First-principles data

When layered hexagonal (held flat) AlN with Zn on 4.17% of the cation sites and Zr on 4.17% of the cation sites (stress-free, one quasi-random Al44Zn2Zr2N48 cell) is calculated with DFT-r2SCAN (remark: the same calculation in HSE06 missed its lab check), the calculated Eg (counting any defect levels) is 3.15 eV. When an (110)-oriented 180° domain boundary in polar orthorhombic Hf0.5Zr0.5O2, space group Pca2_1 (with the tetragonal pattern reversed and the polar layers in register, cations ordered in planes that alternate along b) is calculated with r2SCAN+rVV10 (remark: not checked against measurements), the calculated Eg (of a single domain, on the supercell's k-mesh) is 4.56 eV, the calculated Eg (with the walls, on the supercell's k-mesh) is 4.59 eV, the VBM position relative to the single-domain VBM is -0.02 eV and the conduction-band edge shift relative to a single domain is 0.00 eV. We ran HSE06 on r2SCAN+rVV10 geometries on Gd-doped polar orthorhombic Hf0.5Zr0.5O2 (Pca2₁) with Gd on 6.25% of cation sites and charge-compensating vacancies on 1.56% of O sites ((001) film at +3% biaxial strain, one quasi-random Hf15Zr15Gd2O63 cell, lowest unconstrained path found for polarization reversal in 32 formula units) (remark: 4f levels left out) and found that its calculated Eg (at the transition state) is 4.91 eV. We ran DFT-r2SCAN on Zn+Si co-substituted rocksalt AlN (cation-site fractions: 25% Zn, 25% Si) (stress-free, one quasi-random Al24Zn12Si12N48 cell) (remark: the same calculation in HSE06 missed its lab check) and found that its calculated Eg (counting any defect levels) is 2.97 eV. We ran DFT (LDA) on zinc blende ZnO with Be on 4.17% of the cation sites (stress-free, one quasi-random Zn46Be2O48 cell) (remark: the same calculation in HSE06 missed its lab check) and found that its calculated Eg (counting any defect levels) is 0.85 eV. We ran HSE06 on r2SCAN+rVV10 geometries on polar orthorhombic (Pca21) HfO2 with Ba on 3.12% of the cation sites and compensating vacancies on 1.56% of the O sites ((001) film at -2% biaxial strain, one quasi-random Hf31BaO63 cell, uniform polarization reversal with oxygen crossing the cation planes, through Pbcm) and found that its calculated Eg (at the transition state) is 5.18 eV. We ran DFT (LDA) on wurtzite-type ZnO with beryllium substituted on 8.33% of the cation sites ((0001) film at 0% biaxial strain, one quasi-random Zn44Be4O48 cell) (remark: the same calculation in HSE06 missed its lab check) and found that its calculated Eg (counting any defect levels) is 1.07 eV. When O-deficient, Sc-doped monoclinic HfO2 (P21/c), 18.8% of cation sites holding Sc and 4.69% of O sites empty for charge neutrality (stress-free, one quasi-random Hf26Sc6O61 cell) is calculated with r2SCAN+rVV10 (remark: not checked against measurements), the calculated Eg (counting any defect levels) is 4.30 eV.